Calculations on the reaction Mo(C6H6)(C6H6·H)* + H2 → Mo(C6H6·H)(H2)* + C6H6 (with further changes of bonds, with the co-reactant's H-H bond parted) on amorphous SiO2 with 4.1 OH per nm², carrying the product of O-H* + Mo(C6H6)2 → O-Mo(C6H6)(C6H6·H)* (1.45 nm² cell, gas at 10 Pa) with transition-state theory on ωB97M-V//r2SCAN+rVV10 (remark: not checked against measurements; a lower path may exist; from a constrained structure, not a true saddle; one patch of a glass that a learned potential made; the precursor's own reaction is doubtful; the slab has a lower form; with estimated vibrations) yield a log10[k(250 °C)/s⁻¹] for the adsorbed precursor state reacting of -0.5.